With HSE06 on r²SCAN geometries, we obtain for an O atom (bonded to 1 In and 3 Zn; 3.30 Å from the defect) at interstitial H (charge +1; as a hydroxyl; nearest metals Zn at 2.3 Å, In at 2.5 Å, Zn at 2.8 Å, In at 2.9 Å and Zn at 3.1 Å) in melt-quenched amorphous InGaZnO4 (quench rate 270 K/ps) (remark: such values missed their lab check; a learned potential made the glass) a ¹⁷O C_Q of -2.84 MHz.